First-principles data

the aqueous cleavage of the Si-Si bond of Si(OH)3-SiH3 (a cluster model of silicon) by HF2⁻, 1 further explicit water, etchant at 1 mol/L, associative path
functional: ωB97M-V/SMD//B3LYP-D4
remark: this method missed its lab check; with so few waters the separated reactants lie too high, so the etchant seems too reactive
gas-phase electronic component of the free-energy barrier at 25 °C: -100.8 kJ/mol
ΔΔG‡_solv (continuum model, 25 °C): 99.0 kJ/mol
zero-point component ΔE_ZPE of the Gibbs activation energy at 25 °C: 5.4 kJ/mol
thermal enthalpy contribution to ΔG‡ at 25 °C: 1.6 kJ/mol
activation entropy term −TΔS‡ at 25 °C: 43.1 kJ/mol

dimerized Si(100)-(2×1), θ(H) = 1 ML, one H on every dimer atom, reaction Si-H* + HfCp(NMe2)3 → Si-Hf(C5H5)(NMe2)2* + HNMe2 (ligand exchange on a hydrogen-ended surface), 1.18 nm² supercell
functional: r²SCAN+rVV10
remark: not checked against measurements
adsorption energy prior to reaction, negative for binding: -0.66 eV
overall reaction energy, from separated reactants to separated products: -0.13 eV
best-site reaction energy including product desorption, from separated reactants to separated products (best of the sites found): -0.18 eV
energy change from separated reactants to products still adsorbed on the surface: -0.53 eV
desorption energy of the gas-phase product: 0.40 eV

amorphous HfO2 surface bearing 6.7 OH groups per nm², reaction O-[C6H11]* + MoCl5 → O-MoCl4* + [C6H11]Cl at a full inhibitor layer of 3-hexyne (bound by hexyne + H* → C6H11*; 2.5 per nm²), less one molecule per cell,, surface cell area 1.19 nm²
functional: HSE06-D3(BJ)//r²SCAN+rVV10
remark: not checked against measurements; one patch of a glass that a learned potential made
ΔETS (vs. separated reactants): 0.32 eV
activation barrier from the adsorbed state: 2.50 eV
reaction energy before product desorption, relative to the separated reactants: -1.57 eV
energy of the separated products relative to the separated reactants: -1.18 eV

bare (110)-oriented tungsten surface, ordered monolayer of the thiol C8H18S (R-SH → RS* + ½ H2, R = octyl), coverage 4.04 molecules nm⁻², 2 per surface cell
functional: r²SCAN+rVV10 on rev-vdW-DF2 geometries
remark: this kind of calculation missed its lab check; such changes were mostly too negative
Φ_coated − Φ_uncoated: -2.17 eV

decomposition of surface-bound CH3NC(CH3)O to surface-bound CH3NC(CH2)O and hydrogen adatom on Ru(10-11)
functional: rev-vdW-DF2
remark: not checked against measurements
ΔrE for separately adsorbed species: -0.26 eV

bare Mo(110) vs. a-SiO2 (4.1 OH/nm²), initial uptake of tetraisopropoxohafnium with no inhibitor, precursor pressure of 10 Pa
functional: transition-state theory on r²SCAN+rVV10 (no better than guessing on published processes)
remark: this method missed its lab check on sticking probabilities; first steps on ideal surfaces, not a film's selectivity; one patch of a glass that a learned potential made; the slab has a lower form; this approach missed its lab check on selectivity; uptake on Mo(110) may be too high
decadic logarithm of the uptake rate ratio r(Mo(110))/r(SiO2) at 150 °C: 0.0
decadic logarithm of the uptake rate ratio r(Mo(110))/r(SiO2) at 250 °C: 0.0
decadic logarithm of the uptake rate ratio r(Mo(110))/r(SiO2) at 350 °C: 0.0

wz-Al0.67Sc0.33N alloyed with P at an anion fraction of 8.33%, unstressed, one Al32Sc16P4N44 SQS, uniform polarity inversion across the flat-layer hexagonal state
functional: r²SCAN+rVV10
remark: not checked against measurements
activation barrier for ferroelectric switching: 191.8 meV per formula unit
total energy change on polarization reversal with the dopant configuration frozen: 10.7 meV per formula unit
switched charge density along c divided by two (Ps): 105.0 μC/cm2

a-HfO2/a-InGa3Zn2O8 stack, O atom (bonded to 1 Ga at 1.84 Å, 2 Zn at 2.00 to 2.05 Å and 1 In at 2.16 Å; 3.6 Å into the amorphous InGa3Zn2O8 from the interface) in a stack
functional: HSE06 ΔSCF
remark: atoms' shifts narrowly missed their lab check; one small model of the interface
O 1s core-level shift with respect to the mean binding energy in the a-InGa3Zn2O8 interior: -0.37 eV

reaction cyclo[CH2CH2CH2CHCH]* → cyclo[CH2CH2CHCHCH]* + H* on Si-terminated hexagonal MoSi2(10-11)
functional: r²SCAN+rVV10//rev-vdW-DF2
remark: the same calculation in rev-vdW-DF2 missed its lab check; a much lower path may exist
transition-state energy relative to the adsorbed reactant: 1.66 eV
transition-state level on the energy profile, with the gas-phase reactant as zero: -0.01 eV

TiN (2 2 1) surface (space group Fm-3m, #225), unreconstructed, vicinal to N-terminated (111), second most stable step-edge termination (PBEsol, mid-range chemical potentials), lowest-coordinated atom 2-fold N, excess of 0.33 N atoms per period relative to bulk plus terraces
functional: DFT-PBEsol
remark: not checked against measurements
WF: 7.28 eV
lab value: TiN (Fm-3m): work function 3.75 eV

gas-phase dissociation AsH2(OSiMe3) → AsH2 + OSiMe3
functional: PBE0-D3(BJ)//ωB97X-D3(BJ)
remark: not checked against measurements
ΔE_diss(0 K): 3.30 eV

gas-phase reaction [GaH2Me]2 → 2 GaH2Me
functional: ωB97M(2)//PBE0-D3(BJ)
remark: not checked against measurements
reaction enthalpy for dissociation at 298 K: 102.0 kJ/mol

an isolated pair of neutral Ba and Pb atoms, lowest electronic state found, relative to the separate atoms
functional: scalar-relativistic PBE0
remark: not checked against measurements
pair interaction energy at an interatomic distance of 0.4 Å: 9520.7 eV
pair interaction energy at an interatomic distance of 0.45 Å: 6704.5 eV
pair interaction energy at an interatomic distance of 0.5 Å: 4878.5 eV
pair interaction energy at an interatomic distance of 0.6 Å: 2709.2 eV
pair interaction energy at an interatomic distance of 0.7 Å: 1579.3 eV
pair interaction energy at an interatomic distance of 0.8 Å: 971.3 eV

4H-SiC, silicon vacancy (VSi), 4H polytype, charge -2, spin 1, on the quasi-cubic site of Si, about Cs symmetry, nucleus: Si with 4 C at 1.82 to 1.90 Å, 3.69 Å from the atom with the most spin, mean of 2 alike
functional: PBEsol on HSE06 geometries
remark: not fully relaxed; the isotropic part lacks core polarization
Fermi-contact hyperfine coupling a for silicon-29: 9.55 MHz
²⁹Si dipolar hyperfine coupling T (A∥ = a_iso + 2T): 0.15 MHz

amorphous SiO2 with a methylated surface, used as a model of SiOCH, having 2.8 Si-CH3 and 1.4 OH per square nanometer, (2,4-dimethylpentadienyl)(ethylcyclopentadienyl)ruthenium adsorbed on a full inhibitor layer of (dimethylamino)trimethylsilane (bound by SiMe3(NMe2) + H* → SiC3H9* + C2H7N; 0.7 per nm²), surface cell area 1.45 nm²
functional: transition-state theory on r²SCAN+rVV10
remark: not checked against measurements; one patch of a glass that a learned potential made; the slab may have a lower form; with estimated vibrations
log10[k_des,mol (s⁻¹)] at 150 °C: 11.9

gaseous In(SH), name: (sulfanyl)indium
functional: ωB97X-D3(BJ)
In Hirshfeld charge: 0.30 e
net Hirshfeld charge on the hydrosulfide ligand: -0.30 e